Calculated properties

PET-OMAD-S+D3(BJ) (machine-learned potential) predicts that ScBi2SbTe6 (R3m) has a formation energy of -0.4 eV per atom.

MACE-MPA-0 (machine-learned potential) gives tetragonal Mn$_2$GaAlGe$_2$ (P4mm, tetragonal) a formation energy of -0.2 eV per atom.

PET-MAD-S 1.6 (machine-learned potential) gives Mg4SSeTe2 (Cm) a formation energy of -1.3 eV per atom.

DFT-LDA predicts that trigonal ordered Cd$_{0.5}$Zn$_{0.5}$O (P3m1, trigonal) has a formation energy of -1.5 eV per atom.

GGA-PBEsol predicts that tetragonal K$_3$NbO$_8$ (I$\bar{4}$2m, tetragonal) has a formation energy of -1.4 eV per atom.

PBE+D3(BJ) predicts that InGaTe2 (Pm) has a formation energy of -0.3 eV per atom.

MACE-MPA-0 (machine-learned potential) gives orthorhombic MnFePtNi$_5$ (Pmmm, orthorhombic) a formation energy of -0.2 eV per atom.

GGA-PBEsol predicts that rhombohedral Y$_2$Sc$_2$AlN$_5$ (R3m, rhombohedral) has a formation energy of -1.7 eV per atom.

r²SCAN+rVV10 predicts that orthorhombic ZrWMo$_2$Si$_4$ (Pmm2, orthorhombic) (remark: doubtful: it includes the strain energy of another functional's geometry) has a formation energy of -0.2 eV per atom.

SevenNet-l3i5 (machine-learned potential) gives trigonal PtNi$_3$GeSi (P3m1, trigonal) a formation energy of -0.4 eV per atom.

rev-vdW-DF2 predicts that monoclinic ScB$_3$N$_4$ (C2/m, monoclinic) has a formation energy of -1.1 eV per atom.

PET-MAD-S 1.6 (machine-learned potential) gives hexagonal NbReS$_4$ (P$\bar{6}$m2, hexagonal) (remark: doubtful: it includes the strain energy of another functional's geometry) a formation energy of -0.8 eV per atom.

r²SCAN gives orthorhombic Mg$_2$Co$_3$Ni$_3$C$_2$ (Pmmm, orthorhombic) a formation energy of -0.1 eV per atom.

r²SCAN predicts that orthorhombic ordered In$_{0.5}$Ga$_{0.5}$Sb (C222, orthorhombic) has a formation energy of 0.0 eV per atom.

r²SCAN predicts that cubic LiCoSc$_2$ (Fm$\bar{3}$m, cubic) has a formation energy of -0.1 eV per atom.

SevenNet-l3i5 (machine-learned potential) gives FeCoNi (Imm2) a formation energy of -0.1 eV per atom.

GGA-PBE predicts that TaNbN2 (P-6) (remark: doubtful: it includes the strain energy of another functional's geometry) has a formation energy of -1.2 eV per atom.

PET-OMAD-S (machine-learned potential) gives InScAl2N4 (Cm) a formation energy of -1.1 eV per atom.

DFT-LDA predicts that tetragonal SnHg$_3$S$_4$ (P4/mmm, tetragonal) (remark: doubtful: it includes the strain energy of another functional's geometry) has a formation energy of -0.3 eV per atom.

GGA-PBEsol gives monoclinic Ag$_5$In$_4$Sn (Cm, monoclinic) a formation energy of 0.0 eV per atom.

GGA-PBE gives tetragonal PbAl$_2$ZrO$_6$ (I$\bar{4}$2m, tetragonal) (remark: doubtful: it includes the strain energy of another functional's geometry) a formation energy of -2.5 eV per atom.

PBE+D3(BJ) gives Sc2S2Se (P-3m1) a formation energy of -1.5 eV per atom.

GGA-PBE predicts that Sc2PbZrO6 (R32) (remark: doubtful: it includes the strain energy of another functional's geometry) has a formation energy of -2.8 eV per atom.

PBE+rVV10L gives monoclinic Hf$_2$Zr$_2$S$_7$Se (Cm, monoclinic) (remark: doubtful: it includes the strain energy of another functional's geometry) a formation energy of -1.6 eV per atom.